First-principles data

SrLaAgSe2S (Cmcm) / r2SCAN+rVV10 (remark: has imaginary modes) / most imaginary phonon frequency -8 cm-1 / highest phonon frequency 263 cm-1 / highest longitudinal phonon frequency at gamma 256 cm-1